crystal  symmetry  system  theory  result
ordered Mg<sub>0.5</sub>Cd<sub>0.25</sub>Zn<sub>0.25</sub>O (11-20)  P3m1  6.6 Å thick film  DFT-PBEsol  mean NN distance 1.941 Å; slab thickness between the outermost nuclei 5.590 Å; min. internuclear distance 1.855 Å
4Hc-TaSe<sub>2</sub>  -  isolated sheet, layer count 1  PBE+D3(BJ)  mean NN distance 2.601 Å; z<sub>max</sub> − z<sub>min</sub> of the atomic positions 3.365 Å; unit-cell parameter a 3.435 Å
Cs<sub>2</sub>O (11-20)  R-3m  8.5 Å thick film  DFT-PBE  mean NN distance 2.677 Å; slab thickness between the outermost nuclei 6.893 Å; min. internuclear distance 2.618 Å
CeHfN2(110) surface  P4/mmm, No. 123  4.8 Å thick layer  DFT-PBEsol  mean NN distance 2.230 Å; slab thickness between the outermost nuclei 2.726 Å; min. internuclear distance 2.082 Å